DFT results

HSE06 run on Mg7HgO8 (Cmmm, no. 65) finished: theoretical minimum direct energy gap = 3.586 eV
HSE06 run on Mg2CdSe2Te (Cmc21, no. 36) finished: theoretical minimum direct energy gap = 2.778 eV
HSE12s run on diindium pentatelluride (I4/m, no. 87), biaxially strained by -4.5% in the (001) plane, cell otherwise fixed finished: theoretical minimum direct energy gap = 1.394 eV, E_strain = 18.18 meV per atom, avg. in-plane stress (+ = tension) = -2.220 GPa
HSE06 run on aluminum orthoniobate (Pnc2, no. 30), +2.4% [100] uniaxial strain, lateral dimensions fixed finished: theoretical minimum direct energy gap = 4.902 eV, E_strain = 7.217 meV per atom, uniaxial stress (tension positive) = 9.481 GPa
DD-RSH-CAM run on CsSbO2 (C2/c) finished: theoretical minimum direct energy gap = 4.547 eV
LDA run on CdAlGaSe3Te (P1), +3% biaxial strain in the (100) plane, other dimensions held finished: theoretical minimum direct energy gap = 1.420 eV
r²SCAN0 run on GeSi4C5 (I-4m2, no. 119) finished: theoretical minimum direct energy gap = 3.409 eV
HSE06 run on PtPdSe4 (P21/c, no. 14), biaxially strained by +4.5% in the (001) plane, cell otherwise fixed finished: theoretical minimum direct energy gap = 1.418 eV